DFT-PBEsol gives SrRhZn in P-6m2 a second-order elastic constant C13 of 39.24 GPa, a second-order elastic constant C33 of 66.84 GPa, a second-order elastic constant C44 of 26.93 GPa, an intraband plasma frequency ω_p (isotropic average) of 4.485 eV, a ħω_p,ab of 5.095 eV and a c-axis Drude plasma frequency of 2.902 eV.

DFT-PBEsol gives MgGeN2 in I-42d a second-order elastic constant C13 of 135.5 GPa, a second-order elastic constant C33 of 176.1 GPa, a second-order elastic constant C44 of 134.7 GPa, a ν (Hill average) of 0.283, an aggregate compressional wave velocity V_P of 7.692 km/s and a shear sound speed (polycrystalline) of 4.230 km/s.

DFT-PBEsol gives Al₂PAs in R3m a second-order elastic constant C13 of 42.12 GPa, a second-order elastic constant C33 of 153.4 GPa, a second-order elastic constant C44 of 37.62 GPa, a ν (Hill average) of 0.272, a H_V (empirical estimate) of 6.449 GPa and an aggregate compressional wave velocity V_P of 6.661 km/s.

DFT-HSE06 gives CsBa2O6At in R-3 a second-order elastic constant C13 of 17.51 GPa, a second-order elastic constant C33 of 73.94 GPa, a second-order elastic constant C44 of 16.03 GPa, a ν (Hill average) of 0.314, an aggregate compressional wave velocity V_P of 3.377 km/s and a shear sound speed (polycrystalline) of 1.757 km/s.

SG4 predicts that Mg₂SiGeP₄ in I-4 has a second-order elastic constant C13 of 63.75 GPa, a second-order elastic constant C33 of 74.59 GPa, a second-order elastic constant C44 of 45.94 GPa, a ν (Hill average) of 0.324, an aggregate compressional wave velocity V_P of 6.445 km/s and a shear sound speed (polycrystalline) of 3.288 km/s.

DFT-PBEsol predicts that ScTlSSe in P-6m2 has a second-order elastic constant C13 of 33.91 GPa, a second-order elastic constant C33 of 104.4 GPa, a second-order elastic constant C44 of 29.66 GPa, a ν (Hill average) of 0.263, an aggregate compressional wave velocity V_P of 3.823 km/s and a shear sound speed (polycrystalline) of 2.167 km/s.

DFT-PBEsol predicts that Ti2WIn in P4/mmm has a second-order elastic constant C13 of 107.9 GPa, a second-order elastic constant C33 of 183.5 GPa, a second-order elastic constant C44 of 80.31 GPa, a ν (Hill average) of 0.292, an aggregate compressional wave velocity V_P of 4.998 km/s and a shear sound speed (polycrystalline) of 2.710 km/s.

DFT-PBEsol gives Ge3C in R3m a second-order elastic constant C13 of 53.50 GPa, a second-order elastic constant C33 of 223.4 GPa, a second-order elastic constant C44 of 52.92 GPa, a ν (Hill average) of 0.271, a H_V (empirical estimate) of 7.408 GPa and an aggregate compressional wave velocity V_P of 5.284 km/s.

DFT-PBEsol predicts that Ta₂NbAu in P4/mmm has a second-order elastic constant C13 of 167.6 GPa, a second-order elastic constant C33 of 264.2 GPa, a second-order elastic constant C44 of 67.63 GPa, a ν (Hill average) of 0.361, an aggregate compressional wave velocity V_P of 4.304 km/s and a shear sound speed (polycrystalline) of 2.006 km/s.

DFT-PBEsol predicts that W2IrNi in P4/mmm has a second-order elastic constant C13 of 240.8 GPa, a second-order elastic constant C33 of 449.6 GPa, a second-order elastic constant C44 of 198.7 GPa, a ν (Hill average) of 0.296, an aggregate compressional wave velocity V_P of 5.306 km/s and a shear sound speed (polycrystalline) of 2.854 km/s.

DFT-PBEsol predicts that TiIn in P4/mmm has a second-order elastic constant C13 of 81.41 GPa, a second-order elastic constant C33 of 159.7 GPa, a second-order elastic constant C44 of 90.61 GPa, a ν (Hill average) of 0.258, an aggregate compressional wave velocity V_P of 5.137 km/s and a shear sound speed (polycrystalline) of 2.934 km/s.

DFT-PBEsol gives LaSc₂Zn in P4mm a second-order elastic constant C13 of 47.22 GPa, a second-order elastic constant C33 of 68.57 GPa, a second-order elastic constant C44 of 36.40 GPa, an intraband plasma frequency ω_p (isotropic average) of 2.936 eV, a ħω_p,ab of 3.248 eV and a c-axis Drude plasma frequency of 2.181 eV.

DFT-r2SCAN gives Pd₄Ni in I4/mmm a second-order elastic constant C13 of 164.3 GPa, a second-order elastic constant C33 of 230.9 GPa, a second-order elastic constant C44 of 89.21 GPa, a largest on-site spin moment of 1.101 μ_B, a ν (Hill average) of 0.345 and an aggregate compressional wave velocity V_P of 4.891 km/s.

DFT-r2SCAN gives CaYSe₂ in P4/mmm a second-order elastic constant C13 of 19.02 GPa, a second-order elastic constant C33 of 164.2 GPa, a second-order elastic constant C44 of 31.31 GPa, a ν (Hill average) of 0.237, an aggregate compressional wave velocity V_P of 5.118 km/s and a shear sound speed (polycrystalline) of 3.003 km/s.

DFT-PBEsol predicts that RbNaSe in P4/nmm has a second-order elastic constant C13 of 16.04 GPa, a second-order elastic constant C33 of 32.50 GPa, a second-order elastic constant C44 of 10.11 GPa, a ν (Hill average) of 0.274, an aggregate compressional wave velocity V_P of 3.246 km/s and a shear sound speed (polycrystalline) of 1.810 km/s.

DFT-PBEsol gives CsRbAg₂Te₂ in P-3m1 a second-order elastic constant C13 of 11.02 GPa, a second-order elastic constant C33 of 29.33 GPa, a second-order elastic constant C44 of 11.87 GPa, a ν (Hill average) of 0.261, an aggregate compressional wave velocity V_P of 2.936 km/s and a shear sound speed (polycrystalline) of 1.671 km/s.